| formula | space group | system | theory | remark | result |
|---|---|---|---|---|---|
| KNaCu2Te2 | P-3m1, No. 164 | Te-site Bi, 1 in 8 | DFT-LDA | doubtful | M_tot per cell 0.000 μ_B; highest spin moment of any atom 0.000 μ_B |
| TiVWSi6 | P2 | neutral W vacancy, 36-atom cell, from the pure elements | TM | doubtful: it includes the strain energy of another functional's geometry | formation energy 3.49 eV |
| MgLa4Ru | F-43m, No. 216 | - | BEEF-vdW | - | calculated energy separation between the highest filled and lowest empty states 0.000 eV |
| MgCu2SiS4 | I-42m, No. 121 | (100)-oriented surface, 13.4 Å film | DFT (PBEsol) | - | IP 5.62 eV |
| Ba3ScZr2O9 | P-3m1, No. 164 | Ba-site Ca (site 2 of 2), 1 in 6 | TM | doubtful: it includes the strain energy of another functional's geometry | substitution energy 0.90 eV |
| K2Hg2AsSb | P3m1, No. 156 | - | DFT (PBEsol) | - | a 4.672 Å; lattice constant c 10.04 Å |
| Hf2PtNiSi2 | R3m, No. 160 | - | PET-OMat-S+D3(BJ) (machine-learned potential) | - | volume 17.0 Å^3/atom |
| MgMnNi2N | P4/mmm, No. 123 | - | SevenNet-0 (machine-learned potential) | - | stiffness matrix element C44 27.17 GPa; Poisson's ratio (Voigt–Reuss–Hill average) 0.385; longitudinal wave speed cL in a polycrystal 5.489 km/s; polycrystalline transverse sound velocity 2.372 km/s; Debye temperature ΘD from the average sound velocity 354.5 K |
| Sr2Mn2SnO8 | C2/m | (110) surface, 15.5 Å film | HSE06 hybrid DFT | - | magnetization M 0.46 μB per atom |
| Au3Zn13 | Amm2, No. 38 | neutral missing Zn atom (site 3 of 7), 32-atom cell, Au-rich | PET-OMat-S (machine-learned potential) | - | formation energy 0.07 eV |
| Hf3TaNi2 | Fmm2, No. 42 | - | DFT (PBEsol) | - | volume 16.6 Å^3/atom |
| Pb5SnS5Se | Pm, No. 6 | neutral missing Pb atom (site 5 of 5), 24-atom cell, from the pure elements | HSE06 hybrid DFT | doubtful: it includes the strain energy of another functional's geometry | formation energy 2.30 eV |